crystal & case & theory & remark & result \\
\hline
rhombohedral Sb2Te3 & sodium at an interstitial site & DD-RSH-CAM & a lower state may be missing; this method missed its lab check & highest stable charge 1 e; lowest stable charge 0.00 e \\
the reaction CCHCHC(O)CHC* + O* → CCHC(O)CHCC* + OH* on Mo(110) & - & RPBE//rev-vdW-DF2 & - & activation barrier from the separately adsorbed reactants 2.08 eV \\
clean amorphous InGaZnO4 with adsorbed AlCl3 & adsorbed as the whole molecule, 0.86 per square nanometre & RPBE-D3//r2SCAN+rVV10 & not checked against measurements; one small patch, and a learned potential made the glass & adsorption energy (against half a free Al2Cl6 molecule) -2.47 eV \\
dissociative electron attachment to gas-phase W(PF3)2 forming PF3⁻ and W(PF3) & - & r2SCAN-D4//ωB97X-D3(BJ) & not checked against measurements; a ground state's spin is unsure & thermochemical threshold energy at 0 K 1.98 eV \\